According to HSE06, zinc iodate (P2₁) has an E_form of -0.51 eV/atom.
At the r2SCAN level, Ba4Lu6O13 (Iba2) shows a bulk elastic modulus of 107 GPa.
According to r2SCAN, LiZr₄Te₈ (C2/m) has a shear elastic modulus of 19 GPa and a Young's modulus of 46 GPa.
According to r²SCAN+U (on a learned potential's structures, which DFT didn't relax again where its forces were small, with any size correction from that potential's own relaxations), Ni₂Ge₃O₈ (C2/m) (remark: here with no correction for the supercell's size) has a migration barrier Em for 3D O diffusion by the vacancy mechanism of 2.13 eV.
According to r2SCAN, LiCo5Al6 (Cmmm) has a volumetric mass density of 5.50 g/cm³, an energy above the convex hull of competing phases of 35 meV atom⁻¹, a cohesive energy of 4.34 eV/atom and a DOS(EF) of 0.34 per eV per atom.
At the r²SCAN+U level, an orthorhombic CaMoO₃(010) slab (on: anion) shows an E_ads(H) on an anion of -0.86 eV.
At the r2SCAN level, an YNiSi₃(131) slab (Cmmm) (remark: on (131), with the saddle 0.29 eV below the gas) shows an activation barrier Ea for dissociative adsorption of H₂(g) calculated with the r2SCAN functional of 0 eV.
At the r2SCAN level, MgZn2S3 (Cmc21) shows a hydrogenic donor binding energy of 59.5 meV, a donor Bohr radius of 15.8 Å and an effective static dielectric constant seen by a point charge of 7.7.
At the the study of adsorption in HSE06+D4 (starting from r²SCAN's structures) level, a beta-NdIr₂Si₂(001) slab shows a HSE06+D4 adsorption energy of hydrogen of -0.94 eV, an adsorption energy E_ads of CO calculated using HSE06 with the D4 dispersion correction of -2.63 eV and a HSE06-D4 adsorption energy of H relative to that of CO of 1.69 eV.
According to HSE06, manganese(III) oxychloride (P2₁/m) has a calculated Eg^dir of 2.60 eV.
According to r2SCAN, Nb5Ga4 (P63/mcm) has a volumetric mass density of 8.28 g/cm³, an energy above the convex hull of competing phases of 16 meV atom⁻¹, a cohesive energy of 5.26 eV/atom and a DOS(EF) of 0.37 per eV per atom.
According to r2SCAN, ordered Hf₀.₅Zr₀.₅N (R3̄m) has a volume of 11.8 Å^3/atom.
At the r2SCAN level, Mn3Co (Cmcm) shows a mean formation energy of a set of vacancies of 1.49 eV.
At the r2SCAN level, MgHf₅N₅ (C2/m) shows a shear elastic modulus of 140 GPa and a Young's modulus of 348 GPa.
According to the study of adsorption in HSE06+D4 (starting from r²SCAN's structures), the (100) surface of ScHf3N4 (Pm-3m) (remark: on one of two sides that nearly tie) has a HSE06+D4 adsorption energy of hydrogen of -0.78 eV.
At the r2SCAN level, Ba₂MgO₃ (C2/c) shows a volume of 17.7 Å^3/atom.
According to r²SCANh, Ti3O(CO3)5 (P1) has a volume of 11.4 Å^3/atom.
At the r2SCAN level, Sc7ZrW12O48 (P1) shows a calculated band-gap energy of 0.00 eV.
At the HSE06 with spin-orbit coupling level, Pd₂AuBi (Fm3̄m) shows an Eg(HSE06) − Eg(HSE06+SOC) of 0.00 eV.
According to HSE06, BaSc₂F₈ (C2) has a calculated band-gap energy of 8.87 eV.
According to HSE06, as a correction to r²SCAN+rVV10, a Zr₃GeO₈(001) slab (I4̄2m) has an ionization energy (HSE06) of 8.71 eV and a hybrid-functional (HSE06) electron affinity at the most stable facet of 2.97 eV.
According to HSE06, ZnMoN₂ (P6₃mc) has a calculated Eg^dir of 2.07 eV.
At the a hydrogen-like model (on r²SCAN+rVV10's band mass) level, Zn in an interstitial position in RbNa₂Bi (Pmmn) (remark: a hydrogen-like estimate) shows an energy separation between the deepest defect level and the nearest band edge of 0.04 eV.
According to r2SCAN, a neutral O vacancy in orthorhombic perovskite CaVO₃ has a vacancy-induced Δμ_tot of 2 μB.